Co2Ni3 [I4/mmm] | SevenNet-l3i5 (machine-learned potential) | G_VRH 107.9 GPa | Young's modulus (Voigt–Reuss–Hill average) 277.8 GPa | elastic constant C11 407.6 GPa | elastic constant C12 82.06 GPa | elastic constant C13 167.3 GPa | elastic constant C33 310.5 GPa [experimental value: Co0.4Ni0.6 (alloy, Fm-3m): Young's modulus = 199.07 GPa (film, electrodeposited)]
rock-salt indium nitride | HSE06 | G_VRH 112.3 GPa | Young's modulus (Voigt–Reuss–Hill average) 282.2 GPa | elastic constant C11 302.7 GPa | elastic constant C12 138.0 GPa | elastic constant C44 138.3 GPa | Poisson's ratio ν_H in the Hill approximation 0.256
TiTa5W6 [Immm] | EAM (force field) | G_VRH 102.5 GPa | Young's modulus (Voigt–Reuss–Hill average) 268.2 GPa | Poisson's ratio ν_H in the Hill approximation 0.309 | longitudinal wave speed c_L in a polycrystal 4.669 km s⁻¹ | polycrystalline transverse sound velocity 2.456 km s⁻¹ | Debye temperature Θ_D from the average sound velocity 319.6 K
Zr2PdAl [P4/mmm] | MACE-MPA-0 (machine-learned potential) | G_VRH 34.87 GPa | Young's modulus (Voigt–Reuss–Hill average) 94.99 GPa | elastic constant C11 134.1 GPa | elastic constant C12 96.19 GPa | elastic constant C13 105.8 GPa | elastic constant C33 158.5 GPa
MgZn2NiO4 [Cmmm] | rigid-ion Morse (force field) | G_VRH 110.6 GPa | Young's modulus (Voigt–Reuss–Hill average) 276.7 GPa | highest zone-center phonon frequency of the computed cell 725.2 cm⁻¹ | enthalpy of mixing ΔH_mix from the Cmmm end members Mg3NiO4 and Zn3NiO4 1.431 meV per atom | Poisson's ratio ν_H in the Hill approximation 0.251 | longitudinal wave speed c_L in a polycrystal 7.285 km s⁻¹
Ca6ZnGa [I4/mmm] | MACE-MPA-0 (machine-learned potential) | G_VRH 15.25 GPa | Young's modulus (Voigt–Reuss–Hill average) 37.00 GPa | elastic constant C11 39.84 GPa | elastic constant C12 14.54 GPa | elastic constant C13 14.24 GPa | elastic constant C33 29.85 GPa
CdHg2S3 [Imm2] | MACE-MPA-0 (machine-learned potential) | G_VRH 15.01 GPa | Young's modulus (Voigt–Reuss–Hill average) 40.88 GPa | Poisson's ratio ν_H in the Hill approximation 0.362 | longitudinal wave speed c_L in a polycrystal 3.322 km s⁻¹ | polycrystalline transverse sound velocity 1.545 km s⁻¹ | Debye temperature Θ_D from the average sound velocity 173.0 K
Ca2MgPAs [Cmc21] | PET-MAD-S 1.6 (machine-learned potential) | G_VRH 33.67 GPa | Young's modulus (Voigt–Reuss–Hill average) 82.08 GPa | Poisson's ratio ν_H in the Hill approximation 0.219 | longitudinal wave speed c_L in a polycrystal 5.719 km s⁻¹ | polycrystalline transverse sound velocity 3.431 km s⁻¹ | Debye temperature Θ_D from the average sound velocity 389.5 K
Mn3Fe2Co2 [R-3m] | MEAM (force field) | G_VRH 54.07 GPa | Young's modulus (Voigt–Reuss–Hill average) 146.3 GPa | elastic constant C11 255.5 GPa | elastic constant C12 126.7 GPa | elastic constant C13 113.8 GPa | elastic constant C33 267.4 GPa
BaPdCuSi [R3m] | PET-MAD-S 1.6 (machine-learned potential) | G_VRH 23.95 GPa | Young's modulus (Voigt–Reuss–Hill average) 63.68 GPa | elastic constant C11 121.9 GPa | elastic constant C12 52.64 GPa | elastic constant C13 32.23 GPa | elastic constant C33 92.32 GPa
ScTi4Ir5 [P4/mmm] | PET-OMAD-S (machine-learned potential) | G_VRH 80.23 GPa | Young's modulus (Voigt–Reuss–Hill average) 213.2 GPa | elastic constant C11 343.5 GPa | elastic constant C12 109.0 GPa | elastic constant C13 165.8 GPa | elastic constant C33 296.3 GPa
CsAuS2 [P4/mbm] | PET-MAD-S 1.6 (machine-learned potential) | G_VRH 13.89 GPa | Young's modulus (Voigt–Reuss–Hill average) 35.81 GPa | elastic constant C11 36.40 GPa | elastic constant C12 17.60 GPa | elastic constant C13 12.44 GPa | elastic constant C33 123.0 GPa
SrZrPI [R3m] | PET-OMat-S (machine-learned potential) | G_VRH 22.25 GPa | Young's modulus (Voigt–Reuss–Hill average) 57.07 GPa | elastic constant C11 79.65 GPa | elastic constant C12 23.60 GPa | elastic constant C13 30.42 GPa | elastic constant C33 65.66 GPa
Mn5BeTe6 [Cm] | MACE-MPA-0 (machine-learned potential) (remark: not the ground state) | G_VRH 15.49 GPa | Young's modulus (Voigt–Reuss–Hill average) 41.53 GPa | highest zone-center phonon frequency of the computed cell 398.2 cm⁻¹ | enthalpy of mixing ΔH_mix from the F-43m end members BeTe and MnTe 24.20 meV per atom | Poisson's ratio ν_H in the Hill approximation 0.340 | longitudinal wave speed c_L in a polycrystal 3.710 km s⁻¹
Sc5RhAg4 [P4/mmm] | MACE-MPA-0 (machine-learned potential) | G_VRH 31.29 GPa | Young's modulus (Voigt–Reuss–Hill average) 82.49 GPa | elastic constant C11 99.97 GPa | elastic constant C12 59.84 GPa | elastic constant C13 61.95 GPa | elastic constant C33 114.2 GPa
Sc5GeSe3S2 [Cm] | PET-OMAD-S (machine-learned potential) | G_VRH 46.59 GPa | Young's modulus (Voigt–Reuss–Hill average) 114.8 GPa | highest zone-center phonon frequency of the computed cell 294.4 cm⁻¹ | enthalpy of mixing ΔH_mix from the C2/m end members Sc5GeSe5 and Sc5GeS5 4.918 meV per atom | Poisson's ratio ν_H in the Hill approximation 0.232 | longitudinal wave speed c_L in a polycrystal 5.498 km s⁻¹
Hg2Mg7ZnSe2Te8 [Cm] | PET-OMat-S (machine-learned potential) | G_VRH 13.34 GPa | Young's modulus (Voigt–Reuss–Hill average) 35.62 GPa | highest zone-center phonon frequency of the computed cell 282.8 cm⁻¹ | enthalpy of mixing ΔH_mix from the R3m end members HgZn4SeTe4 and HgMg4SeTe4 0.519 meV per atom | Poisson's ratio ν_H in the Hill approximation 0.335 | longitudinal wave speed c_L in a polycrystal 3.428 km s⁻¹
LaZrSbO6 [P312] | MACE-MPA-0 (machine-learned potential) | G_VRH 51.31 GPa | Young's modulus (Voigt–Reuss–Hill average) 134.7 GPa | elastic constant C11 227.2 GPa | elastic constant C12 107.5 GPa | elastic constant C13 79.28 GPa | elastic constant C33 139.8 GPa
Cd3Zn2Te3Se2 [Cm] | HSE06 | G_VRH 18.66 GPa | Young's modulus (Voigt–Reuss–Hill average) 49.36 GPa | enthalpy of mixing ΔH_mix from the Cm end members Cd3Zn2Se5 and Cd3Zn2Te5 15.23 meV per atom | Poisson's ratio ν_H in the Hill approximation 0.323 | longitudinal wave speed c_L in a polycrystal 3.573 km s⁻¹ | polycrystalline transverse sound velocity 1.829 km s⁻¹
HfV6Sn6 [P6/mmm] | PET-MAD-S 1.6 (machine-learned potential) | G_VRH 75.84 GPa | Young's modulus (Voigt–Reuss–Hill average) 186.3 GPa | elastic constant C11 244.6 GPa | elastic constant C12 88.89 GPa | elastic constant C13 47.45 GPa | elastic constant C33 188.8 GPa
InGa2Al2P5 [I-4m2] | PBEsol | G_VRH 44.68 GPa | Young's modulus (Voigt–Reuss–Hill average) 113.4 GPa | elastic constant C11 149.8 GPa | elastic constant C12 33.41 GPa
Zn7S3Se4 [Imm2] | MACE-MPA-0 (machine-learned potential) | G_VRH 28.43 GPa | Young's modulus (Voigt–Reuss–Hill average) 73.85 GPa | highest zone-center phonon frequency of the computed cell 301.3 cm⁻¹ | Poisson's ratio ν_H in the Hill approximation 0.299 | longitudinal wave speed c_L in a polycrystal 4.616 km s⁻¹ | polycrystalline transverse sound velocity 2.473 km s⁻¹
Au5Cu4 [I4/mmm] | EAM (force field) | G_VRH 34.52 GPa | Young's modulus (Voigt–Reuss–Hill average) 95.80 GPa | elastic constant C11 205.1 GPa | elastic constant C12 96.14 GPa | elastic constant C13 130.3 GPa | elastic constant C33 157.8 GPa
Mg2CdHgSe4 [I-42m] | BEEF-vdW | G_VRH 14.59 GPa | Young's modulus (Voigt–Reuss–Hill average) 39.19 GPa | elastic constant C11 53.92 GPa | elastic constant C12 36.53 GPa
Ge2Sb4Se3Te5 [R3m] | r2SCAN+rVV10 | G_VRH 21.37 GPa | Young's modulus (Voigt–Reuss–Hill average) 53.27 GPa | elastic constant C11 83.47 GPa | elastic constant C12 26.32 GPa
Mn2CoNi [I-4m2] | PET-OMat-S (machine-learned potential) | G_VRH 97.45 GPa | Young's modulus (Voigt–Reuss–Hill average) 236.0 GPa | elastic constant C11 242.4 GPa | elastic constant C12 131.9 GPa | elastic constant C13 88.86 GPa | elastic constant C33 162.8 GPa
GaAl4NAs4 [Cm] | SevenNet-l3i5 (machine-learned potential) | G_VRH 31.35 GPa | Young's modulus (Voigt–Reuss–Hill average) 82.61 GPa | Poisson's ratio ν_H in the Hill approximation 0.318
Co4NiCu [P3m1] | EAM (force field) | G_VRH 65.28 GPa | Young's modulus (Voigt–Reuss–Hill average) 173.3 GPa | elastic constant C11 261.4 GPa | elastic constant C12 142.6 GPa | elastic constant C13 97.68 GPa | elastic constant C33 306.9 GPa
Cs2MgBr4 [I4/mmm] | PET-MAD-S 1.6 (machine-learned potential) | G_VRH 7.56 GPa | Young's modulus (Voigt–Reuss–Hill average) 19.72 GPa | elastic constant C11 32.65 GPa | elastic constant C12 8.41 GPa | elastic constant C13 9.07 GPa | elastic constant C33 32.48 GPa
Pd5Sn [R32] | SevenNet-l3i5 (machine-learned potential) | G_VRH 35.05 GPa | Young's modulus (Voigt–Reuss–Hill average) 97.98 GPa | elastic constant C11 210.5 GPa | elastic constant C12 148.4 GPa | elastic constant C13 119.7 GPa | elastic constant C33 238.4 GPa
SrInAlS4 [P4/nbm] | HSE06 | G_VRH 19.51 GPa | Young's modulus (Voigt–Reuss–Hill average) 49.29 GPa | elastic constant C11 55.53 GPa | elastic constant C12 18.75 GPa | elastic constant C13 16.15 GPa | elastic constant C33 111.3 GPa
La3CBi [Pm-3m] | MACE-MPA-0 (machine-learned potential) | G_VRH 23.34 GPa | Young's modulus (Voigt–Reuss–Hill average) 61.00 GPa | elastic constant C11 85.45 GPa | elastic constant C12 36.24 GPa | elastic constant C44 22.53 GPa | Poisson's ratio ν_H in the Hill approximation 0.307